RbBaSr3MgSbTe4 (space group P4/nmm) | DFT (r2SCAN) | mean sound velocity (Debye average): 2.11 km/s | highest acoustic velocity v_max over all propagation directions: 4.00 km/s | minimum sound velocity over all directions: 1.59 km/s | acoustic impedance Z (polycrystal): 14.7 MRayl | minimum lattice thermal conductivity at 300 K (Cahill model): 0.34 W/(m·K)
La2Mo2O12TlV (space group C2/c) | DFT (r2SCAN) | mean sound velocity (Debye average): 2.57 km/s | highest acoustic velocity v_max over all propagation directions: 5.47 km/s | minimum sound velocity over all directions: 1.80 km/s | acoustic impedance Z (polycrystal): 26.9 MRayl | minimum lattice thermal conductivity at 300 K (Cahill model): 0.79 W/(m·K)